First-principles data

HSE06 predicts that orthorhombic yttrium platinum silicide Y3Pt2Si3 in Cmcm, orthorhombic (remark: doubtful: it includes the strain energy of another functional's geometry) has a formation energy from the elements of -1.27 eV/atom.
HSE06 predicts that monoclinic Li2MgZrSeS3 in Pm, monoclinic (remark: doubtful: it includes the strain energy of another functional's geometry) has a formation energy from the elements of -1.57 eV/atom.